Simulation summary

Compound  Symmetry  Case  Theory  Remark  Result
gaseous InMe2(CH2Ph)⁻  -  doublet, anion of: (benzyl)dimethylindium  ωB97X-D3(BJ)  -  In Hirshfeld charge 0.14 e; net charge on each methyl ligand from Hirshfeld population analysis -0.33 e; Hirshfeld charge on the benzyl ligand -0.47 e; Hirshfeld Nα − Nβ for the In atom 0.72; spin population (Hirshfeld) of each Me ligand 0.09; Hirshfeld spin population on the benzyl ligand 0.10
bare W(110)  -  reaction Hf(NMe2)4 → C8H23HfN4* + H* (by C-H scission; Hf(NMe2)4 = tetrakis(dimethylamido)hafnium) at a full inhibitor layer of acetylacetone (enol) (bound by Hacac → C5H7O2* + ½ H2; 2.7 per nm²), 1.48 nm² cell  optB88-vdW//r²SCAN+rVV10  not checked against measurements; a product has no bond to the surface, and might desorb  energy change of reaction from isolated reactants to adsorbed products 0.01 eV
the gas-phase dissociative ionization e⁻ + GaMe(OH) → Ga(OH) + CH3⁺ + 2 e⁻  -  -  B2GP-PLYP-D3(BJ)//ωB97X-D3(BJ)  not checked against measurements  thermochemical threshold at 0 K 10.64 eV
gas-phase reaction SiH₃CH₃ + HCl → SiH₃Cl + CH₄  -  -  ωB97M-V//ωB97X-D3(BJ)  -  Eckart-barrier tunneling enhancement factor at the highest saddle point at 100 °C 1.3; Eckart-barrier tunneling enhancement factor at the highest saddle point at 200 °C 1.2; Eckart-barrier tunneling enhancement factor at the highest saddle point at 300 °C 1.1; Eckart-barrier tunneling enhancement factor at the highest saddle point at 400 °C 1.1
Al₂O₃ (amorphous) contacted on both sides by TiN(001)  -  Ti atom (bonded to 5 N at 2.03 to 2.19 Å and 1 O at 2.18 Å; in the electrode's outer plane) in a stack  r²SCAN ΔSCF  atoms' shifts narrowly missed their lab check; one small model of the interface; the stack has a lower, rebuilt form  XPS binding energy of Ti 2p3/2 with respect to the Fermi level, calibrated to a single experimental line 455.37 eV; Ti 2p chemical shift from the mean binding energy in the electrode interior 0.20 eV
Al(N(CH3)2)2(CH3O) adsorbed on Al-terminated Al3Ta(110)  -  -  RPBE//rev-vdW-DF2  the same calculation in rev-vdW-DF2 missed its lab check on binding energies  harmonic ΔG_ads at 200 °C, 10 Pa 0.02 eV; harmonic ΔG_ads at 300 °C, 10 Pa 0.37 eV; harmonic ΔG_ads at 400 °C, 10 Pa 0.72 eV
gas-phase dissociative electron attachment e⁻ + SiMe(NH2) → SiMe + NH2⁻  -  -  PBE0-D3(BJ)//ωB97X-D3(BJ)  not checked against measurements  thermochemical threshold at 0 K 3.85 eV
monoclinic hafnium(IV) oxide  P2₁/c, no. 14  Ni at an interstitial site, charge +1, spin 1/2, about Ci symmetry, nucleus: Hf with 7 O at 2.04 to 2.25 Å, 3.78 Å from the atom with the most spin, mean of 2 alike  PBEsol on HSE06 geometries  -  Voronoi atomic spin population ρ 0.004 electrons
hexagonal gallium mononitride  -  complex of Ga-site Mg and H at an interstitial site, charge state 0  DFT (r2SCAN)  -  net atomic charge from Bader analysis for one N atom 0.6 Å from the center of the defect -1.64 e; ⟨q_Bader⟩ over 3 Ga atoms at 2.2 Å from the defect centre 1.60 e; ⟨q_Bader⟩ over 3 N atoms at 3.0 Å from the defect centre -1.73 e; ⟨q_Bader⟩ over 4 N atoms at 3.4 Å from the defect centre -1.62 e; ⟨q_Bader⟩ over 3 Ga atoms at 4.0 Å from the defect centre 1.61 e; net atomic charge from Bader analysis for one Ga atom 4.6 Å from the center of the defect 1.61 e
reaction TiI₂* + H* → TiI* + HI* on Al-terminated γ-TiAl(110)  -  -  harmonic transition-state theory on RPBE//rev-vdW-DF2  may include the slab's own magnetism; only an estimate, as no saddle converged  base-10 logarithm of the per-site forward rate constant in s⁻¹ at 200 °C and unit coverages -8.7; base-10 logarithm of the per-site forward rate constant in s⁻¹ at 300 °C and unit coverages -4.6; base-10 logarithm of the per-site forward rate constant in s⁻¹ at 400 °C and unit coverages -1.8
MoCl₅* dissociation to MoCl₄* + Cl* on NH/Mo(110) with 10.7 NH species/nm²  -  periodic surface cell of 1.12 square nanometres  rev-vdW-DF2  the barrier may be too high, as the path starts above the reactants' lowest state; the layer rearranges into a higher form than its reference, and a lower one may exist  Mo–Cl distance in the transition state, breaking bond 2.69 angstrom; TS imaginary mode frequency with a frozen slab (absolute value) 52 cm-1; total net Bader charge of the adsorbed species in the TS geometry -1.51 e; change in forward activation energy on including zero-point energy -0.01 eV
bare Ru(0001) surface  -  reaction [CH3O3S]* + Hf(NMe2)4 → NMe2* + [CH3O3S]Hf(NMe2)3* (Hf(NMe2)4 = tetrakis(dimethylamido)hafnium) at a full inhibitor layer of methanesulfonic acid (bound by MeSO3H → CH3SO3* + ½ H2; 5.7 per nm²), 1.57 nm² supercell, gas pressure 10 Pa  transition-state theory on r²SCAN+rVV10  not checked against measurements; a surface atom is drawn up, over an unknown barrier; from a constrained structure, not a true saddle; includes a rearrangement of the surface; with estimated vibrations  log10 of the pre-exponential factor for the reaction from the adsorbed state in s⁻¹ at 250 °C 8.6; lg(k/s⁻¹) for the reaction starting from the adsorbed state, 250 °C -42.7
gas-phase ion-pair dissociation e⁻ + AlCl(PH₃) → Al(PH₃)⁺ + Cl⁻ + e⁻  -  -  PBE0-D3(BJ)//ωB97X-D3(BJ)  not checked against measurements  thermochemical threshold at 0 K 6.85 eV
Ni₂GeP  Pbcm, no. 57  crystal structure from r²SCAN, lattice constants ordered c < b < a  r²SCAN + Boltzmann transport with a constant mean free path  this method missed its lab check; the bands' parts of the mean Hall coefficient nearly cancel, so unequal scattering could change even its sign  apparent carrier concentration from the magnitude of the mean Hall coefficient at 295 K 26.4 ×10²² cm⁻³; μ_Hall/ℓ (T = 295 K, MFP ℓ in nm) 0.229 cm²/Vs
step in which adsorbed Al(C₂H₅)₃Cl and adsorbed TiCl₃ react to give adsorbed Al(C₂H₅)₂Cl and adsorbed Ti(C₂H₅)Cl₃ on Al-terminated Al₃Ti(110)  -  -  r²SCAN+rVV10//rev-vdW-DF2  this method puts whole depositions too far uphill; may include the slab's own magnetism  ΔEr (each adsorbed species calculated separately) -0.63 eV
gaseous BH2Et  -  name: ethylborane  ωB97X-D3(BJ)  -  B(center)–H(ligand) distance 1.200 angstrom; B(center)–C(ligand) distance 1.558 angstrom; C-B-H bond angle (min.) 120 degrees; maximum C–B–H valence angle 121 degrees; H-B-H bond angle 118 degrees
mono-H-terminated Si(100)-(2×1) (one H bonded to each dimer atom)  -  etch step (*Si)2(*SiH)SiF + HCl(g) → (*Si)(*SiH)SiClF + *SiH (HCl breaking the Si-Si back bond), in-plane supercell area: 1.18 nm2  r²SCAN+rVV10  -  silicon-chlorine distance in the transition-state geometry, for the bond that forms 2.83 angstrom; silicon-hydrogen distance in the transition-state geometry, for the bond that forms 1.70 angstrom; chlorine-hydrogen distance in the transition-state geometry, for the bond that breaks 1.83 angstrom; Si···Si separation in the transition state, a bond that is broken 2.73 angstrom; lower bound for the TS imaginary mode (magnitude) 433 cm-1
aqueous [Al(HO₂)₃(H₂O)₃] complex  -  octahedral, singlet, ligand bound by 3 O, protonated at O ×3; ligand, in any protonation state: peroxide  ωB97M-V/SMD//B3LYP-D4 with no outer waters  -  lowest Wiberg bond order from Al to the ligand's O 0.45; highest Wiberg bond order from Al to the ligand's O 0.48; lowest Wiberg index between aluminum and an aqua ligand 0.32; largest Al–O(water) Wiberg bond index 0.33
H2O adsorbed on fluorinated wurtzite ZnO(10-10), with 11.9 F per nm²  -  coverage 0.75 per nm², intact  RPA@PBEsol//r²SCAN+rVV10  not checked against measurements; the surface is metastable, as it has a lower form  binding energy to the surface (negative if bound) -0.62 eV
amorphous Ta2O5 with 4.7 OH per nm²  -  reaction Ru(tmm)(CO)3 → Ru(tmm)(CO)2* + CO (Ru(tmm)(CO)3 = tricarbonyl(trimethylenemethane)ruthenium) at a full inhibitor layer of bis(dimethylamino)dimethylsilane (bound by SiMe2(NMe2)2 + H* → SiC4H12N* + C2H7N; 3.1 per nm²), 1.27 nm² cell, gas at 10 Pa  transition-state theory on HSE06-D3(BJ)//r²SCAN+rVV10  not checked against measurements; from a constrained structure, not a true saddle; one patch of a glass that a learned potential made; the slab has a lower form; with estimated vibrations  lg(k/s⁻¹) for the reaction starting from the adsorbed state, 250 °C -30.7
β-Si3N4  P63/m  As on Si's site, net spin 1 μB at charge 0 and 0 μB at charge -1, in a metastable form at charge 0  HISS  it has rearranged away from the named sites; one charge is never the lowest (negative U); from an extrapolated curve; such barriers missed their lab check, and real ones can be far lower  classical hole capture barrier at charge -1 from the configuration coordinate diagram 0.48 eV
P-site-doped InP (F-43m) with 6.1×10²⁰ S atoms per cm³ (3.12% of that sublattice)  -  ordered neutral dopants, r2SCAN+rVV10 lattice parameters of the pristine host, spin-orbit coupling neglected  TASK on r²SCAN geometries  the same calculation in HSE06 missed its lab check  absorption-edge blueshift of the pristine host in the rigid-band approximation (RBA) at equivalent electron doping 0.810 eV; optical effective mass m*_opt from rigidly filling the undoped host's conduction band with as many electrons 0.282 mₑ; unscreened free-carrier plasma energy from rigid filling of the undoped host's conduction bands to the same electron concentration 1.73 eV
iridium  Fm3̄m, no. 225  freestanding 1.11 nm (111) film, thickness: 5 atomic layers, top-side adsorbate: ordered N at 7.8 atoms/nm², temperature: 300 K, transport direction: [12̄1]  PBEsol on rescaled r²SCAN geometries  not checked against measurements  width-normalised Sharvin conductance GSh/W 21.4 G₀/nm; Sharvin conductance per unit cross section GSh/A 1.50 ×10¹⁵ S/m²; bulk-normalized ballistic conductance per area 0.739; σ/σ_bulk in the constant relaxation time approximation with τ = τ_bulk 0.501; ballistic conductance normalised by that of the bare film for the same transport direction 0.838
the gas-phase dissociation Ti(NMe2)(OH)2⁻ → Ti(NMe2)(OH) + OH⁻  -  -  ωB97M-V//ωB97X-D3(BJ)  not checked against measurements; a ground state's spin is unsure  ΔE of dissociation at 0 K 3.62 eV